At the RPBE on r2SCAN geometries level, one impact of a neutral 25 eV F atom on surface-fluorinated monoclinic HfO₂(-111) (F areal density 18.3 nm⁻²) (incident along the surface normal, aim point 0.1 Å from the topmost Hf, trajectory 0.54 Å from F (1.8 Å above the top) and 0.10 Å from a top Hf, T = 0 K, at peak force on the projectile) (remark: not checked against measurements; one trajectory, not a mean) shows an E_pot − E_pot(slab at rest, projectile at ∞) of 10.88 eV.
According to r2SCAN+rVV10 on r2SCAN geometries, one impact of a neutral 25 eV Ar atom on Si(111):H (one H per top Si atom) after exchange of 7.8 H per nm² for Br (incident along the surface normal, aim point 0.1 Å from the topmost Si, trajectory 0.10 Å from Br (2.2 Å above the top) and 0.10 Å from a top Si, T = 0 K, at peak force on the projectile) (remark: not checked against measurements; one trajectory, not a mean) has an E_pot − E_pot(slab at rest, projectile at ∞) of 17.68 eV.